[HSE06] ordered Hf0.5Zr0.5O2 (space group Pc, #7), Mg_{Hf} center, modeled as an ordered alloy (remark: the host may rearrange around Mg_Hf(+1); a lower state of Mg_Hf(+1) may be missing; the host may rearrange around Mg_Hf(0)): (+1/0) thermodynamic transition level above the valence band edge = 0.79 eV, (+1/0) thermodynamic transition level below the conduction band edge = 4.79 eV
[r2SCAN with HSE06 band edges] delafossite CuAlO2 (space group R-3m), Si on Al's site: (+1/0) thermodynamic transition level above the valence band edge = 3.36 eV, (+1/0) thermodynamic transition level below the conduction band edge = 0.12 eV
[r2SCAN] wurtzite AlN (space group P63mc, #186), (Ca_{Al}–Be_{Al}) defect complex: (0/-1) thermodynamic transition level above the valence band edge = 0.44 eV, (-1/-2) thermodynamic transition level above the valence band edge = 1.62 eV
[r2SCAN with HSE06 band edges] Cu3Tb3Sb4 (space group I-43d), Tb-on-Cu antisite (remark: further charges may be stable; 4f levels left out): (+2/+1) thermodynamic transition level above the valence band edge = 0.50 eV, (+2/+1) thermodynamic transition level below the conduction band edge = 0.08 eV
[PBE0] β-Ga2O3 (space group C2/m), C on O's site next to S on O's site: (+2/0) thermodynamic transition level above the valence band edge = 2.30 eV
[HSE06] luzonite Ga0.75Al0.25As (space group P-43m, #215), H_{i} center: (+1/-1) thermodynamic transition level above the valence band edge = 0.98 eV, (+1/-1) thermodynamic transition level below the conduction band edge = 0.68 eV
[r2SCAN with HSE06 band edges] LuYO2(O2) (space group Cm, #8), v_{Y} center (remark: further charges may be stable): (-2/-3) thermodynamic transition level above the valence band edge = 2.42 eV, (-2/-3) thermodynamic transition level below the conduction band edge = 3.43 eV
[r2SCAN with HSE06 band edges] Ba2Si5N8 (space group Pmn21, #31), P_{Si} center, Wyckoff site 2a, x = 0, y = 0.95, z = 0.69: (+1/0) thermodynamic transition level above the valence band edge = 3.94 eV, (+1/0) thermodynamic transition level below the conduction band edge = 0.19 eV
[DD-RSH-CAM] barite-type SrSO4, C_{O} center, direct coordinates 0.41 0.25 0.91, Wyckoff symbol 4c: (+2/0) thermodynamic transition level above the valence band edge = 4.89 eV, (+2/0) thermodynamic transition level below the conduction band edge = 5.79 eV, (0/-1) thermodynamic transition level above the valence band edge = 6.11 eV, (0/-1) thermodynamic transition level below the conduction band edge = 4.57 eV, (-1/-2) thermodynamic transition level above the valence band edge = 6.72 eV, (-1/-2) thermodynamic transition level below the conduction band edge = 3.95 eV
[r2SCAN] o-HfO2 (space group Pca21, #29), In_{Hf} center: (0/-1) thermodynamic transition level above the valence band edge = 0.03 eV
[HSE06] sphalerite ZnTe, Te_{i} center: (+1/0) thermodynamic transition level above the valence band edge = 0.35 eV, (+1/0) thermodynamic transition level below the conduction band edge = 1.97 eV
[r2SCAN with HSE06 band edges] Ruddlesden-Popper Ba2ZrO4 (space group I4/mmm), Ni on Zr's site (remark: further charges may be stable): (0/-1) thermodynamic transition level above the valence band edge = 1.60 eV, (0/-1) thermodynamic transition level below the conduction band edge = 3.00 eV, (-1/-2) thermodynamic transition level above the valence band edge = 2.16 eV, (-1/-2) thermodynamic transition level below the conduction band edge = 2.44 eV